According to r2SCAN, B₃In₂O₉Y [P3̄c1, trigonal] has a density of 5.01 g/cc, an E_compound − E_competing phases of 8 meV per atom and an E_coh of 6.15 eV/atom.

At the r2SCAN+rVV10 level, O₂₄Ti₉W₂ [C2, monoclinic] shows a density of 4.87 g/cc, an E_compound − E_competing phases of 34 meV per atom and an E_coh of 6.80 eV/atom.

According to r2SCAN, GaSe₃Y₄ [Pm3̄m, cubic] has a density of 5.64 g/cc, an E_compound − E_competing phases of 4 meV per atom, an E_coh of 5.12 eV/atom and a N(EF) of 0.27 per eV per atom.

At the r2SCAN level, BCo₄P₃Pt₂₀ [P4/mmm, tetragonal] shows a density of 17.19 g/cc, an E_compound − E_competing phases of 21 meV per atom, an E_coh of 5.58 eV/atom and a N(EF) of 0.48 per eV per atom.

According to r2SCAN+rVV10, B₃BrH₁₂Na₄ [P4̄2m, tetragonal] has a density of 1.73 g/cc, an E_compound − E_competing phases of 0 meV per atom and an E_coh of 3.18 eV/atom.

At the r2SCAN+rVV10 level, Os₂SiTi [Fm3̄m, cubic] shows a density of 14.11 g/cc, an E_compound − E_competing phases of -75 meV per atom and an E_coh of 7.44 eV/atom.

According to r2SCAN, Pd₃Te₂ [R32, rhombohedral] has a density of 8.86 g/cc, an E_compound − E_competing phases of -65 meV per atom, an E_coh of 3.77 eV/atom and a N(EF) of 0.34 per eV per atom. Measurements on Pd3Te2 (Rh3Te2 type, Cmcm) find a density of 9.87 g/cm³ (X-ray density, X-ray diffraction).

At the r2SCAN level, Ba₄O₁₁Sc₂Ti₂ [P4/mmm, tetragonal] shows a density of 5.64 g/cc, an E_compound − E_competing phases of 56 meV per atom and an E_coh of 6.38 eV/atom.

According to r2SCAN, HoTi₃₁C₃₁H [Cm, monoclinic] has a density of 5.10 g/cc and a N(EF) of 0.143 per eV per atom.

At the r2SCAN level, BHSiSr [P3m1, trigonal] shows a density of 3.65 g/cc, an E_compound − E_competing phases of 216 meV per atom and an E_coh of 4.03 eV/atom.

At the r2SCAN level, Cr₃In₂O₁₂ [R3̄, rhombohedral] shows a density of 3.38 g/cc, an E_compound − E_competing phases of -61 meV per atom and an E_coh of 4.69 eV/atom.

At the r2SCAN level, Mo₃STiW₁₀ [P4/nmm, tetragonal] shows a density of 15.29 g/cc, an E_compound − E_competing phases of 31 meV per atom, an E_coh of 7.14 eV/atom and a N(EF) of 0.40 per eV per atom.

According to r2SCAN+rVV10, ordered Tl₄Al₂SiTe₁.₅Se₅.₅ [P1, triclinic] has a density of 6.11 g/cc, an E_compound − E_competing phases of 40 meV per atom and an E_coh of 3.52 eV/atom.

At the r2SCAN level, As₄Ca₁₁Se₅ [P1̄, triclinic] shows a density of 3.17 g/cc, an E_compound − E_competing phases of 110 meV per atom and an E_coh of 4.09 eV/atom.

According to r2SCAN+rVV10, CuLaTe₂ [P2₁/c, monoclinic] has a density of 6.85 g/cc, an E_compound − E_competing phases of 45 meV per atom and an E_coh of 4.53 eV/atom.

At the r2SCAN level, LuPdSc [I4₁/amd, tetragonal] shows a density of 8.49 g/cc, an E_compound − E_competing phases of 8 meV per atom, an E_coh of 4.81 eV/atom and a N(EF) of 0.55 per eV per atom.